DFT results

Compound; System; Theory; Remark; Result
slab model of the orthorhombic Pca21 ZrO2 (101) surface (free-standing, 12 cation layers); polar along c, each face carrying 3 H2O per 37 Å² cell, with 1 H⁺ fewer on the positive face and 1 more on the negative face; r2SCAN+rVV10; "the same calculation in HSE06 missed its lab check; sensitive to the arrangement of H; the k-mesh can miss a band edge"; "ionisation energy (from the bulk band edge, polarization's positive face) 5.52 eV; ionisation energy (from the bulk band edge, polarization's negative face) 5.38 eV"
bare Ir(111); etch step CH3F(g) → CH3 (on 1 Ir) + F (on 1 Ir) (CH3F breaking its C-F bond), 1.02 nm² cell; r2SCAN+rVV10; not checked against measurements; "adsorption energy before reaction (negative if bound) -0.34 eV; reaction energy (from the separated reactants to the product) -0.77 eV"
amorphous InGaZnO_x (In/Ga/Zn molar ratio 2/1/2); "O atom (bonded to 3 In and 1 Ga; 3.02 Å from the defect) at an O vacancy holding one H (charge +1; as H on metal; the missing O was bonded to 3 In and 1 Ga; nearest metals Ga at 1.9 Å, In at 2.2 Å, In at 2.4 Å, In at 2.5 Å and Ga at 3.4 Å)"; DFT-r2SCAN; "such values missed their lab check; a learned potential made the glass"; "quadrupole coupling C_Q of ¹⁷O -2.08 MHz; field-gradient asymmetry η 0.29"
amorphous In-Ga-Zn oxide (In:Ga:Zn = 2:1:1); "Zn atom (bonded to 4 O; 3.69 Å from the defect) at an O vacancy holding one H (charge +1; as H on metal; the missing O was bonded to 2 In and 1 Ga; nearest metals In at 2.1 Å, In at 2.1 Å, Ga at 2.8 Å, Zn at 3.7 Å and Ga at 3.9 Å)"; HSE06 on r2SCAN geometries; "such values missed their lab check; a learned potential made the glass; includes a lasting rearrangement of the glass"; quadrupole coupling C_Q of ⁶⁷Zn 22.7 MHz
amorphous In-Ga-Zn oxide (In:Ga:Zn = 3:1:1); "In atom (with a share of the trapped electrons; neighbours O at 2.12, 2.17, 2.19, 2.36 and 2.41 Å; nearest metal In at 3.04 Å; 3.37 Å from the defect) at interstitial H (charge -1; as a hydroxyl; nearest metals In at 2.5 Å, In at 2.6 Å, In at 2.7 Å, Zn at 2.8 Å and In at 2.8 Å)"; HSE06 ΔSCF on r2SCAN geometries; "not checked against measurements; a learned potential made the glass; metals trap two of the electrons, and in HSE06 such forms are almost never as stable as charge +1; includes a lasting rearrangement of the glass; without the cell's charged background, about 0.2 eV higher per unit of positive charge"; core-level In 3d binding-energy shift (relative to its element's mean in the defect-free film) -0.05 eV
silicon; S_{Si}-Te_{Si} associate, charge +2, atom: Si with 1 S at 2.28 Å and 3 Si at 2.33 to 2.37 Å, 2.3 Å from the defect; HSE06 ΔSCF on r2SCAN geometries; "such values missed their lab check; one k-point can split like atoms by about 0.3 eV; the frozen core may make Si's shifts 10 to 20% too large"; core-level Si 2p binding-energy shift (relative to the perfect crystal) 1.48 eV
unsupported (100) nanosheet comprising 6 cationic layers of m-HfO2 (P21/c); adsorbate-free (2 × 1) surface unit cell; r2SCAN+rVV10; "the same calculation in HSE06 missed its lab check; the k-mesh can miss a band edge"; ionisation energy (from the bulk band edge, mean of both faces) 7.93 eV
gaseous Zr(NMe2)(OH)3⁺; doublet, cation of: (dimethylamido)trihydroxozirconium; ωB97X-D3(BJ); -; zero-point energy 3.235 eV